the reaction HCOOH* → HCOO* + H* on Mo(110) was studied in harmonic transition-state theory on r2SCAN+rVV10//rev-vdW-DF2 (remark: the same calculation in rev-vdW-DF2 missed its lab check on barriers), where its lg(k_fwd/s⁻¹) at 200 °C equals 8.3, its lg(k_fwd/s⁻¹) at 300 °C equals 9.1, its lg(k_fwd/s⁻¹) at 400 °C equals 9.8, its log₁₀(k_−1/s⁻¹), reverse step, per site with θ = 1 for each reacting adsorbate, T = 300 °C equals -2.6 and its reactive sticking coefficient at 300 °C (log10) equals 0.0.
the reaction SiOC(CF3)(CHC(CF3)(O))* → hfac* + Si* on Ru(0001) (hfac: hexafluoroacetylacetonate) was studied in harmonic transition-state theory on r2SCAN+rVV10//rev-vdW-DF2 (remark: the same calculation in rev-vdW-DF2 missed its lab check on barriers), where its lg(k_fwd/s⁻¹) at 200 °C equals 6.7, its lg(k_fwd/s⁻¹) at 300 °C equals 7.8, its lg(k_fwd/s⁻¹) at 400 °C equals 8.5 and its log₁₀(k_−1/s⁻¹), reverse step, per site with θ = 1 for each reacting adsorbate, T = 300 °C equals 7.2.